PbSnTe2 in P4/mmm, tetragonal by AM05 (remark: doubtful: the gap is so narrow that the bands may be crossed or inverted) => theoretical lowest direct band-gap energy E_dir 0.044 eV
Cu2ZnGeSe4 in Pmn21, -0.8% biaxial strain in the (100) plane by r2SCAN meta-GGA => distance from Cu to its farthest first-shell neighbor 2.413 Å, out-of-plane strain ε_⊥ for the (100) orientation 0.689 %
Mn2Fe3Ni2 in I4mm, tetragonal by GGA-PBEsol (remark: doubtful; without LO-TO splitting) => highest Γ-point phonon frequency 318 1/cm
Co4CuIn3 in P3m1, trigonal by BLYP => DOS near E_F (about ±0.2 eV) 1.198 states/eV per atom, spin polarisation of the electronic states near the Fermi level -63.64 %, highest spin moment of any atom 1.612 Bohr magnetons